monoclinic C5H8O7P2S2 [No. 15] by r2SCAN+rVV10 -> theoretical bandgap energy 3.4 eV
trigonal RbLiPdF6 [No. 149] by HSE06 -> theoretical bandgap energy 4.6 eV
Sn5Se4S [C2/m] by HSE06 -> theoretical bandgap energy 0.0 eV
monoclinic Co2VSe4 [No. 8] by r2SCAN -> theoretical bandgap energy 0.0 eV
Sr5Cr3O12Cl [P63] by HSE06 -> theoretical bandgap energy 2.3 eV
triclinic PbCu(HF2)F4 [No. 2] by HSE06 -> theoretical bandgap energy 2.4 eV
monoclinic Au8Ga2Sn [No. 12] by r2SCAN -> theoretical bandgap energy 0.0 eV
orthorhombic K2BaCdBi2 [No. 26] by r2SCAN+rVV10 -> theoretical bandgap energy 0.1 eV